Calculated properties

| Crystal | Space group | Case | Theory | Remark | Result |
|---|---|---|---|---|---|
| reaction Cu(CH3)* → Cu* + CH3* on Al-terminated θ-CuAl2(001) | - | - | rev-vdW-DF2 | the saddle has no imaginary mode on a rigid slab | Cu–C distance in the transition state, breaking bond 2.60 Å; ZPE difference between transition state and initial state 0.00 eV |
| gaseous PbH2⁻ | - | doublet, anion of: lead dihydride | ωB97X-D3(BJ) | - | ω_1 (harmonic, 3 modes in ascending order) 712 cm-1; ω_2 (harmonic, 3 modes in ascending order) 1457 cm-1; ω_3 (harmonic, 3 modes in ascending order) 1459 cm-1 |
| tantalum heminitride | P-31m, #162 | point defect Au_Ta | optB86b-vdW on r2SCAN geometries | not checked against measurements | Au impurity formation energy, referenced to bulk Au and bulk Ta 3.32 eV |
| methylated amorphous SiO2 as a model for SiOCH, with 2.8 Si–CH3 nm⁻² and 1.4 OH nm⁻² | - | reaction O-H* + AlMe2(OiPr) → O-AlMe2* + iPrOH (AlMe2(OiPr) = isopropoxodimethylaluminium), in-plane cell area 1.45 nm² | r2SCAN+rVV10 | one patch of a glass that a learned potential made; the slab may have a lower form | d_Al-O (new bond, product state) 1.71 Å |